DFT results

compound	space group	case	functional	remark	result
an O vacancy with added H near the interface of Al2SiO5 on GaN(0001)	-	1.1 Å into the amorphous Al2SiO5 from interface 2, the N face, (000-1), of GaN against Al2SiO5	r²SCAN	one site in one model; not checked against measurements	binding energy (positive if bound) relative to interstitial H 2.8 Å into the amorphous Al2SiO5 (Fermi level at the CBM of GaN) 0.17 eV
OH-terminated α-cristobalite SiO2(101) bearing 4.9 single Si–OH groups per square nanometer	-	C atom (in C5HCuF6O2; bonded to O and 2 C; one of 2 alike) of the adsorbed product of the step O-H* + Cu(hfac)2 → O-Cu(hfac)* + Hhfac, adsorption density 0.61 nm⁻²	r²SCAN ΔSCF on r²SCAN+rVV10 geometries	not checked against measurements; the product may have lower forms; less sure, as electrons probably drifted into a level that the hole pulls down	core-level C 1s binding-energy shift (relative to C bonded to 4 H in gaseous CH4) 2.91 eV; final-state (screening) part of the C 1s shift (relative to C bonded to 4 H in gaseous CH4) -2.17 eV
Mo3Si	Pm-3n, No. 223	vacancy-assisted ruthenium migration, Mo-site substitutional–vacancy pair, vacancy also on the Mo site	RPBE on r²SCAN geometries	not checked against measurements; an upper bound; activation energies built on it missed their lab check	migration barrier (along [010]) 2.77 eV; upper bound on the migration barrier (in all three dimensions) 2.80 eV; top of the highest hop in which the guest moves (above the lowest guest-vacancy pair) 2.19 eV
Nb at the Σ3 (112)[1-10] symmetric tilt grain boundary in fcc Rh	-	substituting for Rh 1.4 Å from the boundary plane, one solute atom per 0.71 nm²	r²SCAN	this method missed its lab check	segregation energy from a substitutional site in bulk Rh (negative if bound) 0.10 eV
amorphous Ga-Zn-O with Ga:Zn = 2:1	-	O atom (of a hydroxyl; neighbours Zn at 1.93 Å (which has 4 O), Ga at 1.94 Å (6 O); H at 0.973 Å; 0.97 Å from the defect) at interstitial H (charge -1; as a hydroxyl; nearest metals Zn at 2.3 Å, Ga at 2.4 Å, Zn at 2.9 Å, Ga at 2.9 Å and Ga at 3.1 Å)	r²SCAN ΔSCF	a learned potential made the glass; metals trap two of the electrons; includes a lasting rearrangement of the glass; without the cell's charged background, about 0.2 eV higher per unit of positive charge	core-level O 1s binding-energy shift (relative to its element's mean in the defect-free film) 0.68 eV
the reaction Ir(acac)(CO)2* → Ir(acac)(CO)* + CO* on Ir(211) precovered with 7.7 CO per nm²	-	1.82 nm² cell, acac: acetylacetonate	harmonic transition-state theory on rev-vdW-DF2	this method missed its lab check on clean surfaces' barriers; may be too fast, as any rise to the separated fragments isn't counted	log10 of the reaction probability per collision from the gas (300 °C, if the layer doesn't block it) 0.0
a shorted capacitor of polar (Pca21) Hf0.5Zr0.5O2 (001) between W(110) electrodes	-	8 cation planes thick, ordered alloy, bcc W strained to fit the film, abrupt single-domain model, polarization counted from cubic fluorite, with V in place of all the outermost cations and 1/2 O added for each outermost cation at its top interface, at the top electrode	PBEsol on r²SCAN+rVV10 geometries	the same calculation in r2SCAN+rVV10 missed its lab check; sensitive to spin; includes any change in the interface's bonding	change in the electron barrier on polarization switching (pointing away from the electrode minus toward it) -0.44 eV
amorphous In-Ga-Zn-O (In:Ga:Zn = 1:4:1)	-	Zn atom (bonded to 4 O; 3.14 Å from the defect) at an O vacancy (charge 0; the missing O was bonded to 3 Ga; nearest metals Ga at 1.2 Å, Ga at 1.7 Å, Ga at 3.0 Å, Zn at 3.1 Å and Ga at 3.5 Å)	r²SCAN	not checked against measurements; a learned potential made the glass; with the core hole its sign may differ	initial-state Zn 1s binding-energy shift (relative to its element's mean in the defect-free film) -0.19 eV; initial-state Zn 1s binding-energy shift (relative to the same atom without the defect) -0.04 eV
rutile SnO2	P42/mnm, No. 136	N_O–N_O, charge -1, Cs but nearly C2h symmetry, local vibrational mode: the highest of 2, mainly a stretch of Sn-N	r²SCAN	its lab check passed, but had no case like this	harmonic wavenumber 838 cm-1; harmonic wavenumber (¹⁵N in place of ¹⁴N at both of the defect's N) 816 cm-1; harmonic wavenumber (¹⁸O in place of ¹⁶O at a nearby O) 834 cm-1
amorphous Ga-Zn-O with Ga:Zn = 1:5	-	O atom (bonded to 1 Ga and 3 Zn; to 1 Ga and 2 Zn without the defect; 3.43 Å from the defect) at interstitial H (charge -1; as a hydroxyl; nearest metals Zn at 2.4 Å, Zn at 2.6 Å, Zn at 2.7 Å, Zn at 2.7 Å and Zn at 2.7 Å)	r²SCAN	such values missed their lab check; a learned potential made the glass; metals trap two of the electrons, and in HSE06 such forms are almost never as stable as charge +1; includes a lasting rearrangement of the glass	quadrupole coupling C_Q of ¹⁷O -3.39 MHz; field-gradient asymmetry η 0.37
CaF2	Fm-3m, No. 225	Ag_i diffusion, path: the lowest for long-range travel, charge 0	r²SCAN	the supercell may bias an open shell's anisotropy; it may have changed its form; not checked against measurements	migration barrier at +2% biaxial strain in the (001) plane in the most favourable orientation 0.930 eV
clean (001)-oriented C54 TiSi2 surface	-	intact adsorbed MeNH2, adsorption density 0.64 nm⁻²	r²SCAN on r²SCAN+rVV10 geometries	the thin slab distorts; the surface is metastable, as it has a lower form	work function with the adsorbate 3.25 eV